AlN, defect pair of a substitutional S impurity at the N site and a substitutional C impurity at the N site, global-minimum configuration found for each charge state
functional: DD-r²SCAN
remark: not checked against measurements
relaxation volume (charge +1, Fermi level at the valence band top): 15.5 Å³
relaxation volume (charge +1, Fermi level at the conduction band bottom): 22.5 Å³
slope of the formation energy with tensile biaxial strain in the (001) plane (charge +1, Fermi level at the valence band top): -277 meV/%
slope of the formation energy with tensile strain under uniaxial stress along [100] (charge +1, Fermi level at the valence band top, minimum over orientations): -106 meV/%
slope of the formation energy with tensile strain under uniaxial stress along [100] (charge +1, Fermi level at the valence band top, maximum over orientations): -95 meV/%

alpha-Al₂O₃, defect pair of a substitutional Si impurity at the Al site and a substitutional Si impurity at the Al site, global-minimum configuration found for each charge state
functional: HSE
remark: not checked against measurements
relaxation volume (charge -2, Fermi level at the valence band top): 21.5 Å³
relaxation volume (charge -2, Fermi level at the conduction band bottom): 5.1 Å³
slope of the formation energy with tensile biaxial strain in the (001) plane (charge -2, Fermi level at the valence band top): -752 meV/%
slope of the formation energy with tensile strain under uniaxial stress along [100] (charge -2, Fermi level at the valence band top): -264 meV/%

bromellite (BeO), defect pair of a substitutional Li impurity at the Be site and a substitutional B impurity at the Be site, global-minimum configuration found for each charge state
functional: DD-r²SCAN
remark: the pair may not be bound; not checked against measurements
relaxation volume (charge -2, Fermi level at the valence band top): 11.0 Å³
relaxation volume (charge -2, Fermi level at the conduction band bottom): -5.3 Å³
slope of the formation energy with tensile biaxial strain in the (001) plane (charge -2, Fermi level at the valence band top): -415 meV/%
slope of the formation energy with tensile strain under uniaxial stress along [100] (charge -2, Fermi level at the valence band top, minimum over orientations): -193 meV/%
slope of the formation energy with tensile strain under uniaxial stress along [100] (charge -2, Fermi level at the valence band top, maximum over orientations): -92 meV/%

alpha-quartz O₂Si, defect pair of a Li interstitial defect and a substitutional Zr impurity at the Si site, global-minimum configuration found for each charge state
functional: HSE
remark: not checked against measurements
relaxation volume (charge +1, Fermi level at the valence band top): 22.1 Å³
relaxation volume (charge +1, Fermi level at the conduction band bottom): 39.0 Å³
slope of the formation energy with tensile biaxial strain in the (001) plane (charge +1, Fermi level at the valence band top): -100 meV/%
slope of the formation energy with tensile strain under uniaxial stress along [100] (charge +1, Fermi level at the valence band top, minimum over orientations): -81 meV/%
slope of the formation energy with tensile strain under uniaxial stress along [100] (charge +1, Fermi level at the valence band top, maximum over orientations): 16 meV/%

polar orthorhombic HfO₂ [Pca2₁, #29], defect pair of a substitutional Sc impurity at the Hf site and a substitutional N impurity at the O site, global-minimum configuration found for each charge state
functional: DD-r²SCAN
remark: not checked against measurements
relaxation volume (charge +3, Fermi level at the valence band top): 6.8 Å³
relaxation volume (charge +3, Fermi level at the conduction band bottom): 12.2 Å³

bixbyite In2O3 [Ia-3], Mg on In's site next to Sn on In's site, in its lowest form at each charge
functional: r²SCAN
remark: not checked against measurements
relaxation volume (charge 0): -6.7 Å³
slope of the formation energy with tensile biaxial strain in the (001) plane (charge 0, minimum over orientations): 71 meV/%
slope of the formation energy with tensile biaxial strain in the (001) plane (charge 0, maximum over orientations): 71 meV/%
slope of the formation energy with tensile strain under uniaxial stress along [110] (charge 0, minimum over orientations): 10 meV/%
slope of the formation energy with tensile strain under uniaxial stress along [110] (charge 0, maximum over orientations): 38 meV/%

rutile O₂Sn, substitutional Hg impurity at the Sn site, global-minimum configuration found for each charge state
functional: DD-r²SCAN
remark: not checked against measurements
relaxation volume (charge -1, Fermi level at the valence band top): 7.3 Å³
relaxation volume (charge -1, Fermi level at the conduction band bottom): -1.3 Å³

Al₃Nb [I4/mmm, #139], diffusion of interstitial P, at the highest saddle for in-plane diffusion in (001), P coordinated by 5 Al and 2 Nb, host Al displaced off lattice sites
functional: r²SCAN
remark: rough, from a coarse k-mesh
relaxation volume: 22.2 Å³

Al₃V [I4/mmm, #139], defect pair of a vacancy on the Al sublattice and a C interstitial defect, V_Al at Wyckoff 4d, D0₂₂ (Al3Ti-type)
functional: r²SCAN
relaxation volume (256-site supercell): 1.7 Å³
distance from the defect atom to the nearest V atom: 1.94 Å
distance from the C defect atom to the center of the vacant site: 2.05 Å

zinc-blende CdTe [F-43m], Sn on Cd's site, in its lowest form at each charge
functional: DD-r²SCAN
remark: not checked against measurements
relaxation volume (charge +2, Fermi level at the valence band top): 17.0 Å³
relaxation volume (charge +2, Fermi level at the conduction band bottom): 43.8 Å³
slope of the formation energy with tensile biaxial strain in the (001) plane (charge +2, Fermi level at the valence band top): -29 meV/%
slope of the formation energy with tensile strain under uniaxial stress along [110] (charge +2, Fermi level at the valence band top): -15 meV/%

Ge, O interstitial defect, in the lowest-lying minimum on its diffusion path
functional: DD-r²SCAN
remark: the same calculation in r2SCAN missed its lab check
relaxation volume (charge 0): 13.7 Å³

fluorite CaF₂, K interstitial defect, in the lowest-lying minimum on its diffusion path
functional: GGA-PBEsol
remark: not checked against measurements
relaxation volume (charge +1, Fermi level at the valence band top): 20.7 Å³
relaxation volume (charge +1, Fermi level at the conduction band bottom): 31.5 Å³

W, Pd-vacancy complex, in the lowest-lying minimum on its diffusion path
functional: GGA-PBEsol
remark: this method missed its lab check
relaxation volume: -6.8 Å³

B₂Nb [P6/mmm, #191], Cl interstitial defect, another low-energy configuration, Cl with 2 neighboring B, 1.11 Å from the closest B site of the perfect crystal
functional: r²SCAN
remark: the real crystal is probably full of vacancies, unlike this ideal one; rough, from a coarse k-mesh
relaxation volume: 25.6 Å³

cubic O₃Y₂, Mn interstitial defect, in the lowest-lying minimum on its diffusion path
functional: r²SCAN
remark: depends on the cell's size; a rival form or path lies close; an unsure charge correction; not checked against measurements
relaxation volume (charge +3, Fermi level at the valence band top): 13.4 Å³
relaxation volume (charge +3, Fermi level at the conduction band bottom): 26.5 Å³

NiSi₂ [Fm-3m, #225], additional atom of silicon, kick-out configuration on an Ni site
functional: r²SCAN
remark: the real crystal may never be dilute in its defects; another form may be the real one
relaxation volume (192-site supercell): 26.5 Å³
distance from the defect atom to the nearest Ni atom: 2.10 Å
Bader charge of the Si defect atom: 0.77 e

monoclinic ZrO2 [P21/c], Mg on Zr's site next to Ti on Zr's site, in its lowest form at each charge
functional: DD-r²SCAN
remark: not checked against measurements
relaxation volume (charge -2, Fermi level at the valence band top): -2.3 Å³
relaxation volume (charge -2, Fermi level at the conduction band bottom): -2.9 Å³
slope of the formation energy with tensile biaxial strain in the (001) plane (charge -2, Fermi level at the valence band top): 69 meV/%
slope of the formation energy with tensile strain under uniaxial stress along [100] (charge -2, Fermi level at the valence band top): -62 meV/%

CNTi₂ [I4₁/amd, #141], F bound to the Ti vacancy, F with 5 Ti and 1 C neighbors, host C shifted to off-lattice positions
functional: r²SCAN
remark: rough, from a coarse k-mesh
relaxation volume: 2.8 Å³

4H-SiC [P63mc], F on C's site next to vanadium (V, which isn't a vacancy) on Si's site, in its lowest form at each charge
functional: HSE
remark: not checked against measurements
relaxation volume (charge 0): 9.2 Å³
slope of the formation energy with tensile biaxial strain in the (001) plane (charge 0): -66 meV/%
slope of the formation energy with tensile strain under uniaxial stress along [100] (charge 0, minimum over orientations): -70 meV/%
slope of the formation energy with tensile strain under uniaxial stress along [100] (charge 0, maximum over orientations): 63 meV/%

CuAu-I ordered As₂GaIn, defect pair of a vacancy on the Ga sublattice and a substitutional Te impurity at the As site, atomically ordered alloy, global-minimum geometry for each charge state q
functional: DD-r²SCAN
remark: not checked against measurements
relaxation volume (charge -2, Fermi level at the valence band top): -3.2 Å³
relaxation volume (charge -2, Fermi level at the conduction band bottom): -35.1 Å³
slope of the formation energy with tensile biaxial strain in the (001) plane (charge -2, Fermi level at the valence band top): 54 meV/%
slope of the formation energy with tensile strain under uniaxial stress along [100] of the tetragonal cell (charge -2, Fermi level at the valence band top, minimum over orientations): 26 meV/%
slope of the formation energy with tensile strain under uniaxial stress along [100] of the tetragonal cell (charge -2, Fermi level at the valence band top, maximum over orientations): 28 meV/%

OZn, defect pair of a vacancy on the O sublattice and a substitutional Ag impurity at the Zn site, global-minimum configuration found for each charge state
functional: HSEsol
remark: not checked against measurements
relaxation volume (charge +1, Fermi level at the valence band top): 11.7 Å³
relaxation volume (charge +1, Fermi level at the conduction band bottom): 14.1 Å³
slope of the formation energy with tensile biaxial strain in the (001) plane (charge +1, Fermi level at the valence band top): -123 meV/%
slope of the formation energy with tensile strain under uniaxial stress along [100] (charge +1, Fermi level at the valence band top, minimum over orientations): -47 meV/%
slope of the formation energy with tensile strain under uniaxial stress along [100] (charge +1, Fermi level at the valence band top, maximum over orientations): -27 meV/%

c-BN, defect pair of a vacancy on the B sublattice and a substitutional S impurity at the N site, global-minimum configuration found for each charge state
functional: HSE
remark: not checked against measurements
relaxation volume (charge -1, Fermi level at the valence band top): 6.2 Å³
relaxation volume (charge -1, Fermi level at the conduction band bottom): 5.7 Å³
slope of the formation energy with tensile biaxial strain in the (001) plane (charge -1, Fermi level at the valence band top): -244 meV/%
slope of the formation energy with tensile strain under uniaxial stress along [110] (charge -1, Fermi level at the valence band top, minimum over orientations): -224 meV/%
slope of the formation energy with tensile strain under uniaxial stress along [110] (charge -1, Fermi level at the valence band top, maximum over orientations): -23 meV/%

Si, defect pair of a substitutional Pt impurity and a substitutional In impurity, global-minimum configuration found for each charge state
functional: r²SCAN
relaxation volume (charge +1, Fermi level at the valence band top): 10.3 Å³
relaxation volume (charge +1, Fermi level at the conduction band bottom): 7.5 Å³
slope of the formation energy with tensile biaxial strain in the (001) plane (charge +1, Fermi level at the valence band top): -79 meV/%
slope of the formation energy with tensile strain under uniaxial stress along [110] (charge +1, Fermi level at the valence band top, minimum over orientations): -45 meV/%
slope of the formation energy with tensile strain under uniaxial stress along [110] (charge +1, Fermi level at the valence band top, maximum over orientations): -29 meV/%

MgO [Fm-3m], Ti on Mg's site next to a vacancy of Mg, in its lowest form at each charge
functional: HSE
remark: not checked against measurements
relaxation volume (charge -1, Fermi level at the valence band top): 3.2 Å³
relaxation volume (charge -1, Fermi level at the conduction band bottom): -7.2 Å³

CNb [Fm-3m, #225], O interstitial defect, ground-state site, kick-out geometry with O on the C site, O neighbors: 6 Nb and 1 C, matrix C shifted off-lattice
functional: r²SCAN
remark: rough, from a coarse k-mesh
relaxation volume: 9.1 Å³

InP, defect pair of a H interstitial defect and a substitutional S impurity at the P site, global-minimum configuration found for each charge state
functional: DD-r²SCAN
remark: the pair may not be bound
relaxation volume (charge +2, Fermi level at the valence band top): 17.8 Å³
relaxation volume (charge +2, Fermi level at the conduction band bottom): 45.8 Å³
slope of the formation energy with tensile biaxial strain in the (001) plane (charge +2, Fermi level at the valence band top, minimum over orientations): -72 meV/%
slope of the formation energy with tensile biaxial strain in the (001) plane (charge +2, Fermi level at the valence band top, maximum over orientations): -72 meV/%
slope of the formation energy with tensile strain under uniaxial stress along [110] (charge +2, Fermi level at the valence band top, minimum over orientations): -46 meV/%
slope of the formation energy with tensile strain under uniaxial stress along [110] (charge +2, Fermi level at the valence band top, maximum over orientations): -25 meV/%

beta-Ga₂O₃ [C2/m, #12], defect pair of a substitutional Zr impurity at the Ga site and a substitutional Be impurity at the Ga site, global-minimum configuration found for each charge state
functional: DD-r²SCAN
remark: not checked against measurements
relaxation volume (charge +1, Fermi level at the valence band top): 2.4 Å³
relaxation volume (charge +1, Fermi level at the conduction band bottom): 9.6 Å³

cubic diamond (C), defect pair of a H interstitial defect and a substitutional Sn impurity, global-minimum configuration found for each charge state
functional: HSE
remark: the pair may not be bound
relaxation volume (charge 0): 21.1 Å³
slope of the formation energy with tensile biaxial strain in the (001) plane (charge 0, minimum over orientations): -1162 meV/%
slope of the formation energy with tensile biaxial strain in the (001) plane (charge 0, maximum over orientations): -948 meV/%
slope of the formation energy with tensile strain under uniaxial stress along [110] (charge 0, minimum over orientations): -681 meV/%
slope of the formation energy with tensile strain under uniaxial stress along [110] (charge 0, maximum over orientations): -469 meV/%

N₅Ta₄ [I4/m, #87], C interstitial defect, preferred site, C with 1 neighboring N, host N displaced from regular lattice positions
functional: r²SCAN
remark: rough, from a coarse k-mesh
relaxation volume: 5.6 Å³

NV [P-6m2, #187], diffusion of interstitial Cl, stable site: Cl on an N site with the N kicked out, topmost saddle for [001] hopping, Cl surrounded by 2 N and 3 V, host N pushed off-site
functional: r²SCAN
remark: rough, from a coarse k-mesh
relaxation volume: 23.8 Å³

sinoite (N₂OSi₂), defect pair of a substitutional P impurity at the Si site and a substitutional C impurity at the N site, global-minimum configuration found for each charge state
functional: DD-r²SCAN
remark: the pair may not be bound; not checked against measurements
relaxation volume (charge -2, Fermi level at the valence band top): 14.6 Å³
relaxation volume (charge -2, Fermi level at the conduction band bottom): -5.6 Å³
slope of the formation energy with tensile biaxial strain in the (001) plane (charge -2, Fermi level at the valence band top): -270 meV/%
slope of the formation energy with tensile strain under uniaxial stress along [100] (charge -2, Fermi level at the valence band top): -76 meV/%

CoSi [P213], N migration by the interstitial mechanism, at the highest saddle for diffusion in three dimensions, N next to 3 Si and 3 Co
functional: r²SCAN
remark: rough, from a coarse k-mesh
relaxation volume: 9.4 Å³